Computed values

DFT (r2SCAN) gives TaVWRu (space group P4mm) (-3% uniaxial strain along [110]) a mean transverse strain of 1.060 %. DFT (r2SCAN) predicts that K$_3$HCl$_2$ (space group P$\bar{3}$m1, #164) (-0.75% uniaxial strain along [11-20]) has a mean transverse strain of 0.220 %. DFT (r2SCAN) gives HfZnO$_3$ (space group R3c, #161) (-0.75% uniaxial strain along [1-100]) a mean transverse strain of 0.244 %. DFT (r2SCAN) gives SiTe2 (space group I-42d) (-1.6% uniaxial strain along [001]) a mean transverse strain of 0.772 %. DFT (r2SCAN) gives GaPt$_2$Zr$_2$Sb (space group I$\bar{4}$2d, #122) (+2.4% uniaxial strain along [110]) a mean transverse strain of -0.681 %. DFT (r2SCAN) predicts that Mg2Pb2SnS5 (space group R3m) (+2.4% uniaxial strain along [0001]) has a mean transverse strain of -0.755 %. DFT (r2SCAN) gives hexagonal BaBr2 (space group P-62m) (+1.5% uniaxial strain along [1-100]) a mean transverse strain of -0.507 %. DFT (r2SCAN) predicts that Mg$_5$BaP$_4$ (space group P$\bar{3}$m1, #164) (+2.25% uniaxial strain along [1-100]) has a mean transverse strain of -0.649 %. hybrid DFT (HSE06) gives SrCO$_3$ (space group R3m, #160) (-0.75% uniaxial strain along [0001]) a mean transverse strain of 0.122 %. DFT (r2SCAN) gives NiPt$_2$Fe (space group P4/mmm, #123) (-0.75% uniaxial strain along [001]) a mean transverse strain of 0.271 %. hybrid DFT (HSE06) predicts that Zn$_4$CdSe$_2$Te$_3$ (space group R3m, #160) (-1% uniaxial strain along [1-100]) has a mean transverse strain of 0.286 %. DFT (r2SCAN) predicts that Hf$_2$BiNaO$_6$ (space group R3, #146) (+1% uniaxial strain along [11-20]) has a mean transverse strain of -0.274 %.